Simulation summary

| compound | theory | remark | result |
|---|---|---|---|
| monoclinic Pt5Se4 (001)/rhombohedral AlF3 (10-14) interface | r2SCAN+rVV10 | - | shortest distance across 2.28 Å; interface dipole -2.30 eV |
| hexagonal NbB2 (0001)/cubic Co2MnSi (110) interface, coincidence cell 2 | r2SCAN+rVV10 | - | work of separation 4.88 J/m²; shortest distance across 2.47 Å; contact potential -0.148 eV |
| monoclinic TaON (11-1) on a rhombohedral KBrO3 (11-20) substrate | r2SCAN+rVV10 with HSE06 band edges | - | valence offset (film less substrate) 1.47 eV; conduction offset (film less substrate) -0.240 eV |
| stannite Cu2CdSnTe4 (001) on a tetragonal CdZnTe2 (001) [zincblende (100)] substrate | r2SCAN+rVV10 with HSE06 band edges | - | valence offset (film less substrate) -0.126 eV; conduction offset (film less substrate) -1.14 eV |
| interface between Ni3W and a-Al2O3 | r2SCAN with HSE06 band edges | a learned potential made the glass; doubtful | hole barrier 3.98 eV |
| R-3m LiPb(10-11) on P21/c Pd7Se2(001) | r2SCAN+rVV10 | - | work of separation 2.17 J/m²; shortest distance across 2.71 Å; contact potential -0.888 eV |
| monoclinic SrSiO3 (100)/antifluorite K2S (110) interface, coincidence cell 2 | r2SCAN+rVV10 | - | work of separation 0.831 J/m²; shortest distance across 2.55 Å; interface dipole -0.457 eV |
| orthorhombic Ru5Si3 (010)/fcc Cu (100) interface | r2SCAN+rVV10 | - | work of separation 3.50 J/m²; shortest distance across 2.35 Å; contact potential -0.0797 eV |